First-principles data

formula  system  theory  remark  result
a-InGaZnO₄  O atom (bonded to 1 In and 3 Zn; 3.11 Å from the defect) at interstitial H (charge -1; as a hydroxyl; nearest metals Zn at 2.5 Å, Ga at 2.6 Å, Ga at 2.6 Å, Zn at 2.7 Å and In at 3.0 Å)  HSE06 on r²SCAN geometries  such values missed their lab check; a learned potential made the glass; it may ionize in a larger cell; metals trap two of the electrons, and in HSE06 such forms are almost never as stable as charge +1; includes a lasting rearrangement of the glass  oxygen-17 quadrupolar coupling C_Q 1.23 MHz
a-In₂O₃  O atom (neighbours In at 2.04 Å (which has 4 O), In at 2.08 Å (6 O), In at 2.15 Å (5 O); 2.31 Å from the defect) at an O vacancy (charge 0; the missing O was bonded to 4 In; nearest metals In at 1.8 Å, In at 2.0 Å, In at 2.6 Å, In at 3.0 Å and In at 3.7 Å)  LAK on r²SCAN geometries  such values missed their lab check; a learned potential made the glass; it may ionize in a larger cell  oxygen-17 quadrupolar coupling C_Q 3.43 MHz; electric field gradient asymmetry parameter 0.57